1. PtSn₂Se₆ (R3̄, rhombohedral): vdW-DF-cx (remark: doubtful: the gap is so narrow that the bands may be inverted) electron effective mass m* 0.48 m_0
2. BeZnPb2P2As2 (P1): optB86b-vdW DOS within ~0.4 eV of E_F 0.090 states/eV per atom
3. ScHf₃Nb₂ (P6̄2m, hexagonal), fixed ScHf₃Zr₂ cell: rev-vdW-DF2 DOS within ~0.2 eV of E_F 1.306 states/eV per atom
4. MnZnP₂O₇ (C2, monoclinic): SevenNet-l3i5 (machine-learned potential) average volume per atom 12 Å3/atom